Simulation summary

When Cd substituting for V in wolframite-type InVO4 (space group P2/c) (1 in 4) is calculated with DFT-r2SCAN, the net spin moment of the cell is 3 μB and the largest spin moment on one atom is 0.465 μB. When a H atom occupying an O lattice site (1-fold site) in triclinic Sn3PO4F3 (space group P1) (site fraction 1/12) is calculated with DFT-r2SCAN, the net spin moment of the cell is 1 μB and the largest spin moment on one atom is 0.045 μB. When a neutral O vacancy (3-fold site) in LiMnPO4 (space group Cmcm) (28-atom cell) is calculated with vdW-DF2 (remark: not the ground state), the net spin moment of the cell is 20 μB and the largest spin moment on one atom is 4.548 μB. We ran vdW-DF-cx on a neutral Nb vacancy in Nb2FePtSn2 (space group I-42d) (24-atom cell) (remark: doubtful: the moment doesn't fit the electron count, so bands are partly filled on this k-mesh) and found that its net spin moment of the cell is 4.569 μB and its largest spin moment on one atom is 1.539 μB. We ran DFT-PBEsol on Bi substituting for Te (4-fold site) in BaMgTe2O7 (space group Ama2) (1 in 12) (remark: doubtful: the cell isn't fully relaxed) and found that its net spin moment of the cell is 0.819 μB and its largest spin moment on one atom is 0.117 μB. When an As atom occupying an O lattice site in orthorhombic GaLaOS2 (space group Pbcm) (site fraction 1/8) is calculated with DFT-r2SCAN, the net spin moment of the cell is 1 μB and the largest spin moment on one atom is 0.299 μB. When a P atom occupying an O lattice site (site 2 of 4) in monoclinic In3Cu4ScO8 (space group P2/m) (site fraction 1/16) is calculated with DFT-PBEsol (remark: doubtful: the moment doesn't fit the electron count, so bands are partly filled on this k-mesh), the net spin moment of the cell is 0.877 μB and the largest spin moment on one atom is 0.156 μB. When Lu substituting for Ca in scheelite-type CaMoO4 (space group I41/a) (25% Lu) is calculated with DFT-r2SCAN, the net spin moment of the cell is 1 μB and the largest spin moment on one atom is 0.237 μB. We ran r²SCAN+rVV10 on Sb substituting for S in a sheet of SnSSe (1 in 12) and found that its net spin moment of the cell is 1 μB and its largest spin moment on one atom is 0.348 μB. We ran DFT-PBEsol on a vanadium atom occupying an Ag lattice site in β-silver aluminum oxide (site fraction 1/8) (remark: doubtful: the moment doesn't fit the electron count, so bands are partly filled on this k-mesh) and found that its net spin moment of the cell is 2.889 μB and its largest spin moment on one atom is 2.115 μB. When Mn substituting for Cu in YCuW2O8 (space group P2/c) (1 in 4) is calculated with r²SCAN+rVV10, the net spin moment of the cell is 4 μB and the largest spin moment on one atom is 4.239 μB. We ran r²SCAN+rVV10 on a Mo atom occupying a Mg lattice site in tetragonal MgC2 (magnesium acetylide) (space group P42/mnm) (site fraction 1/16) and found that its net spin moment of the cell is 2 μB and its largest spin moment on one atom is 1.208 μB. When an Er atom occupying a Mg lattice site in rhombohedral MgCN2 (magnesium cyanamide) (space group R-3m) (site fraction 1/16) is calculated with DFT-PBEsol (remark: doubtful), the net spin moment of the cell is 2.159 μB and the largest spin moment on one atom is 2.201 μB. When a B atom occupying an O lattice site in cubic magnesium peroxide (6.25% B substitution) is calculated with vdW-DF-cx, the net spin moment of the cell is 1 μB and the largest spin moment on one atom is 0.127 μB. When Fe substituting for Hf in HfO2 (space group P42/nmc) (25% Fe) is calculated with DFT-PBEsol, the net spin moment of the cell is 4 μB and the largest spin moment on one atom is 2.966 μB. When a neutral O interstitial in cubic IrRaNaH6 (space group F-43m) (calculated in a cell of 36 atoms) is calculated with DFT-PBEsol, the net spin moment of the cell is 1.999 μB and the largest spin moment on one atom is 1.049 μB. We ran DFT-PBEsol on a neutral Ti interstitial in ZrTiGe4O12 (space group C2) (36-atom cell) (remark: doubtful: two programs disagree under PBEsol) and found that its net spin moment of the cell is 2 μB. When In substituting for W in SrWO4 (space group C2/c) (1 in 4) is calculated with HLE16, the net spin moment of the cell is 3 μB and the largest spin moment on one atom is 0.818 μB. When monoclinic Be8PO7 (space group Cc) (dopant pair: middle) is calculated with HLE17, the net spin moment of the cell is 2 μB and the largest spin moment on one atom is 0.394 μB. When a Zn atom occupying a N lattice site in cubic CuBC4N4 (copper(I) tetracyanoborate) (space group P-43m) (site fraction 1/16) is calculated with DFT-r2SCAN, the net spin moment of the cell is 1 μB and the largest spin moment on one atom is 0.751 μB. When a Li atom occupying a Sn lattice site in tetragonal SnCd3Se4 (space group I-42m) (site fraction 1/4) is calculated with r²SCAN+D3(BJ) (remark: doubtful), the net spin moment of the cell is 0.105 μB and the largest spin moment on one atom is 0.071 μB. We ran r²SCAN+D3(BJ) on N substituting for O in Ba2LaRuO6 (space group R-3) (1 in 18) (remark: not the ground state) and found that its net spin moment of the cell is 6 μB and its largest spin moment on one atom is 1.807 μB. When a C atom occupying a N lattice site (site 5 of 6) in trigonal Al5GaN6 (space group P3m1) (16.7% C substitution) is calculated with DFT-r2SCAN (remark: doubtful), the net spin moment of the cell is 0.241 μB and the largest spin moment on one atom is 0.126 μB. We ran r²SCAN+D3(BJ)-ATM on a W atom occupying a Nb lattice site in orthorhombic Nb2Cs5S4Cl9 (space group Immm) (site fraction 1/4) and found that its net spin moment of the cell is 1 μB and its largest spin moment on one atom is 0.193 μB. When a Te atom occupying a vanadium lattice site in alpha-vanadia (space group Pmmn) (site fraction 1/8) is calculated with PBEsol+U, the net spin moment of the cell is 1 μB and the largest spin moment on one atom is 0.735 μB. When a neutral Al monovacancy (12-fold site) in trigonal Al3Co (space group P-3m1) (calculated in a cell of 36 atoms) is calculated with DFT-r2SCAN (remark: doubtful), the net spin moment of the cell is 8.15 μB. We ran DFT-PBEsol on an Ir atom occupying a Si lattice site in orthorhombic Si2CN4 (space group Aea2) (12.5% Ir substitution) and found that its net spin moment of the cell is 1 μB and its largest spin moment on one atom is 0.352 μB. We ran mBEEF on a Te atom occupying an As lattice site in orthorhombic CoAsS (cobalt arsenic sulfide) (space group Pca21) (site fraction 1/8) and found that its net spin moment of the cell is 1 μB and its largest spin moment on one atom is 0.278 μB. When Zn substituting for Nb in ferroelectric LiNbO3 (space group R3c) (1 in 8) is calculated with r²SCAN+rVV10, the net spin moment of the cell is 3 μB and the largest spin moment on one atom is 0.707 μB. When a Bi atom occupying a Te lattice site (next to 1 Ag and 3 Mn) in trigonal MnAgNaTe2 (space group P3m1) (site fraction 1/12) is calculated with DFT-r2SCAN (remark: not the ground state), the net spin moment of the cell is 29 μB and the largest spin moment on one atom is 4.536 μB. We ran DFT-r2SCAN on Cl substituting for S (next to 1 Hg and 3 Zn) in Cd2HgZn3S6 (space group P3m1) (1 in 18) (remark: doubtful: the moment doesn't fit the electron count, so bands are partly filled on this k-mesh) and found that its net spin moment of the cell is 0.556 μB and its largest spin moment on one atom is 0.041 μB. We ran r²SCAN+D3(BJ) on a neutral In monovacancy in monoclinic InRbP (space group C2/m) (calculated in a cell of 36 atoms) (remark: doubtful) and found that its net spin moment of the cell is 0.500 μB and its largest spin moment on one atom is 0.148 μB.